Simulation summary

Task: estimate the r²SCAN+rVV10 result for monoclinic SbTe2Se6 in C2/m, monoclinic.
Answer: field gradient Vzz (Sb) 2.10 ×10²¹ V/m², field gradient's asymmetry (Sb) 0.72, quadrupole coupling size (Sb) 27.5 MHz, highest NQR line (Sb) 7.63 MHz, field gradient Vzz (Te) 3.33 ×10²¹ V/m² and field gradient's asymmetry (Te) 0.20

Task: estimate the DFT-r2SCAN result for cubic FeP3 in Im-3, cubic.
Answer: field gradient Vzz (Fe) 7.77 ×10²¹ V/m², field gradient's asymmetry (Fe) 0.00, field gradient Vzz (P) -5.78 ×10²¹ V/m² and field gradient's asymmetry (P) 0.78

Task: estimate the DFT-r2SCAN result for trigonal Sc2Rh12Si7 in P-3, trigonal.
Answer: field gradient Vzz (Sc) -0.62 ×10²¹ V/m², field gradient's asymmetry (Sc) 0.00, quadrupole coupling size (Sc) 3.31 MHz and highest NQR line (Sc) 0.710 MHz

Task: estimate the DFT-r2SCAN result for monoclinic Rb2K2V2O7 in C2/m, monoclinic.
Answer: field gradient Vzz (Rb) -2.81 ×10²¹ V/m², field gradient's asymmetry (Rb) 0.61, quadrupole coupling size (Rb) 9.08 MHz, highest NQR line (Rb) 4.81 MHz, field gradient Vzz (V) 4.21 ×10²¹ V/m² and field gradient's asymmetry (V) 0.33

Q: What does DFT-r2SCAN give for rhombohedral Cu3Cr8GeS16 in R3m, rhombohedral?
A: The field gradient Vzz (Ge) is -0.72 ×10²¹ V/m², the field gradient's asymmetry (Ge) is 0.00, the quadrupole coupling size (Ge) is 3.40 MHz and the highest NQR line (Ge) is 0.566 MHz.

Q: What does r²SCAN+rVV10 give for rhombohedral Na3LiNp3Se8 in R-3m, rhombohedral?
A: The field gradient Vzz (Na) is -0.088 ×10²¹ V/m², the field gradient's asymmetry (Na) is 0.45, the quadrupole coupling size (Na) is 0.222 MHz, the highest NQR line (Na) is 0.115 MHz, the field gradient Vzz (Li) is 0.021 ×10²¹ V/m² and the field gradient's asymmetry (Li) is 0.01.

Task: estimate the r²SCAN+rVV10 result for tetragonal Sr4GeAs4 in P4_2/nmc, tetragonal.
Answer: field gradient Vzz (Sr) -2.65 ×10²¹ V/m², field gradient's asymmetry (Sr) 0.63, quadrupole coupling size (Sr) 19.5 MHz, highest NQR line (Sr) 3.15 MHz, field gradient Vzz (Ge) 0.178 ×10²¹ V/m² and field gradient's asymmetry (Ge) 0.00

Task: estimate the r²SCAN+U result for triclinic SrCa7Mn5Ti3O23 in P1, triclinic.
Answer: field gradient Vzz (Sr) 3.94 ×10²¹ V/m², field gradient's asymmetry (Sr) 0.61, quadrupole coupling size (Sr) 29.1 MHz and highest NQR line (Sr) 4.70 MHz